Calculated properties

At the r2SCAN level, the (10-11) facet of CaAl2Si2-type As2BaCd2 (13.9 Å film) shows a surface formation energy of 0.73 J m-2.